Simulation summary

Crystal, Space group, Theory, Average volume per atom [Å³/atom]
intermetallic YAg4Zn2, "I4/mmm, #139", DFT-LDA, 17.1